At the MACE-MPA-0 (machine-learned potential) level, LaRuP (P4/nmm) (remark: doubtful: it relaxed to a cell whose proportions differ from the given one's by over 8%) shows an elastic stiffness constant C44 of 21.59 GPa, a VRH Poisson's ratio of 0.253, a longitudinal sound speed in the polycrystalline material of 3.863 km s⁻¹, a transverse elastic wave velocity in the polycrystal of 2.222 km s⁻¹ and a Debye temperature Θ_D from the average sound velocity of 263.6 K.
According to r²SCAN+D3(BJ)-ATM, RbLi2InBr4Cl2 (#2) has a ΔH_f of -1.76 eV per atom.
At the PET-MAD-S 1.6 (machine-learned potential) level, RbLiGeF6 (#149) shows a lowest ω_opt(Γ) (< 0 if imaginary) of 67.64 1/cm.
According to PET-OMat-S+D3(BJ) (machine-learned potential), Zn6Te5S (#8) has a ΔH_f of -0.36 eV per atom.
According to HSE06+BSE, SrMgS2O8 (#148) has a lowest direct exciton binding energy of 1.136 eV and a real part of the complex refractive index at 589 nm with excitonic effects of 1.695.
At the PET-OMAD-S (machine-learned potential) level, ZnWN2 (#194) (remark: without LO-TO splitting) shows a highest optical phonon frequency at Γ of 735 1/cm.
At the MACE-MPA-0 (machine-learned potential) level, ScHfRuNi (#216) shows a longitudinal sound speed in the polycrystalline material of 4.851 km s⁻¹, a transverse elastic wave velocity in the polycrystal of 2.429 km s⁻¹ and a Debye temperature Θ_D from the average sound velocity of 319.5 K.
At the MS2 level, BTe (P-3m1) shows a calculated VBM–CBM gap of 1.95 eV.
According to rMS-RPBEl, antiperovskite La3InN has a calculated VBM–CBM gap of 0.00 eV.
At the DFT-PBEsol level, MgZrCu (#129) shows a near-Fermi-level density of states (DOS, window half-width ≈ 0.2 eV) of 0.458 states/eV per atom, a Voigt–Reuss–Hill shear modulus of 42.28 GPa, a Hill-averaged Young's modulus of 106.1 GPa, an elastic stiffness constant C11 of 116.0 GPa, an elastic stiffness constant C12 of 52.10 GPa and an elastic stiffness constant C13 of 52.27 GPa.
According to DFT (LDA), KBrCl2 (R-3m) (+4.5% shear strain between [1-100] and [0001]) has an E_strain of -0.055 meV atom⁻¹ and a σ_shear of -0.023 GPa.
At the DFT-PBEsol level, Ba3As3P3N8O6 (#1) (remark: doubtful: the cell isn't fully relaxed) shows an electron effective mass m* of 0.57 m_0.
According to TPSS, HfMoGe2 (R-3m) has a ΔH_f of -0.09 eV per atom.
According to MACE-MPA-0+D3(BJ) (machine-learned potential), silver metaborate (#15) has a mean atomic volume of 12.4 A^3/atom.
At the DFT (r2SCAN) level, AlGe2Sb (#122) shows a harmonic average of the effective mass of holes over crystal directions of 0.089 m_0.
At the PBEsol+U level, EuCa2Zn2 (#65) shows a calculated VBM–CBM gap of 0.00 eV.
According to DFT (r2SCAN), Rb2CaClI3 (#71) has an electron effective mass m* of 0.36 m_0.
According to PET-OMAD-S (machine-learned potential), ZrSnTe4 (I-4) has a lowest ω_opt(Γ) (< 0 if imaginary) of 33.91 1/cm.
At the DFT-PBEsol level, SrCoCu2O4 (#123) shows an incompressibility of 91 GPa.
At the DFT-PBEsol level, MgY2Ag (#225) shows a near-Fermi-level density of states (DOS, window half-width ≈ 0.2 eV) of 1.184 states/eV per atom, a Fermi-surface average of v_F of 2.586 10⁵ m/s, a Voigt–Reuss–Hill shear modulus of 22.34 GPa, a Hill-averaged Young's modulus of 59.24 GPa, an elastic stiffness constant C11 of 73.44 GPa and an elastic stiffness constant C12 of 48.44 GPa.
According to DFT-PBEsol, Mg3Ga2O6 (R3m) (-2.4% biaxial strain in the (0001) plane, other dimensions held) has a lowest ω_opt(Γ) (< 0 if imaginary) of 57.42 1/cm, a relative permittivity ε_r (electronic contribution, averaged over directions) of 3.554, a n_avg (long-wavelength limit, mean over directions) of 1.885 and a double refraction (n_e − n_o) of -0.046.
According to DFT-PBEsol, RuSn2 (#140) has a room-temperature resistivity of 27.4 μΩ-cm.
According to DFT-PBEsol, SrGeO3 (Pm-3m) has a ΔH_f of -2.32 eV per atom.
At the SevenNet-l3i5 (machine-learned potential) level, YScNi4Ga2 (P-6m2) shows a lowest ω_opt(Γ) (< 0 if imaginary) of 75.59 1/cm.
At the vdW-DF-cx level, YMnSi (#129) (on the lattice of LaMnSi) shows a net magnetization of 0.67 μB/atom.
According to DFT-PBEsol, RbScIn2Cl6 (#146) (remark: without LO-TO splitting) has a highest optical phonon frequency at Γ of 272 1/cm.
According to DFT (r2SCAN), YLuV2Se8 (#82) has a mean atomic volume of 24.8 A^3/atom.
At the hybrid DFT (HSE06) level, La2NiRhGe6 (#38) shows a transverse elastic wave velocity in the polycrystal of 2.618 km s⁻¹ and a Debye temperature Θ_D from the average sound velocity of 324.9 K.
According to PBEsol+DMFT, V4Cr2N3 (#5) has a calculated VBM–CBM gap of 0.00 eV.
According to SOGGA, TiRu3C (Pm-3m) (on the lattice of ZrRu3C) has a near-Fermi-level density of states (DOS, window half-width ≈ 0.2 eV) of 0.287 states/eV per atom.
According to r²SCAN+D3(BJ), Te2Se (#160) (+1.2% biaxial strain in the (0001) plane) has a (0001) out-of-plane strain of -1.053 %.
According to DFT-PBEsol, SrMoF6 (#149) (+0.8% biaxial strain in the (11-20) plane) has a lowest ω_opt(Γ) (< 0 if imaginary) of -65.09 1/cm.